The vacancy–Sc complex (v$_\text{Al}$–Sc$_\text{Al}$) in AlN (net spin 2 μB at charge +1 and 3 μB at charge 0, in a metastable form at charge 0) was studied in DFT-r2SCAN (remark: the spin is unsure; may be a broken-symmetry spin state; the pair isn't bound at some charges), where its mass-weighted displacement ΔQ between the charge states (+1/0) equals 0.95 amu^½ Å and its largest displacement of an atom between the charge states (+1/0) equals 0.10 Å.
An Ag-for-Si substitution in zinc-blende CSi (net spin 2 μB at charge -1 and 1 μB at charge -2) was studied in DFT-r2SCAN (remark: the spin is unsure; one charge would lose its carrier to a band), where its mass-weighted displacement ΔQ between the charge states (-1/-2) equals 0.64 amu^½ Å and its largest displacement of an atom between the charge states (-1/-2) equals 0.04 Å.
Within HISS, Ca on Ga's site next to P on N's site in wurtzite GaN (P63mc) (net spin 0 μB at charge +3 and 1 μB at charge +2, in a metastable form at charge +2) (remark: it has rearranged away from the named sites; one charge is never the lowest (negative U); the same atoms are lower as another defect) is found to have a mass-weighted displacement ΔQ between the charge states (+3/+2) of 9.18 amu^½ Å and a largest displacement of an atom between the charge states (+3/+2) of 0.81 Å.
The vacancy–vacancy complex (v$_\text{O}$–v$_\text{O}$) in ordered Hf$_{0.5}$Zr$_{0.5}$O$_{2}$ (No. 7) (on the O site with 2 Hf + 2 Zr neighbours at a mean 2.19 Å and the O site with 2 Hf + 2 Zr neighbours at a mean 2.19 Å, net spin 1 μB at charge -1 and 0 μB at charge -2, in a metastable form at charge -2) was studied in DFT-r2SCAN (remark: one charge is never the lowest (negative U)), where its mass-weighted displacement ΔQ between the charge states (-1/-2) equals 1.97 amu^½ Å and its largest displacement of an atom between the charge states (-1/-2) equals 0.12 Å.
The vacancy–W complex (v$_\text{O}$–W$_\text{Hf}$) in monoclinic HfO$_{2}$ (No. 14) (on the O site with 3 Hf neighbours at a mean 2.08 Å, net spin 2 μB at charge +2 and 1 μB at charge +1, in a metastable form at charge +2 and +1) was studied in HISS, where its mass-weighted displacement ΔQ between the charge states (+2/+1) equals 3.65 amu^½ Å and its largest displacement of an atom between the charge states (+2/+1) equals 0.19 Å.
Zr on Si's site next to Zr on Si's site in α-quartz SiO2 (P3221) (net spin 0 μB at charge 0 and 1 μB at charge -1, in a metastable form at charge 0) was studied in HISS (remark: the same atoms are lower as another defect; the pair isn't bound at some charges), where its mass-weighted displacement ΔQ between the charge states (0/-1) equals 5.00 amu^½ Å and its largest displacement of an atom between the charge states (0/-1) equals 0.54 Å.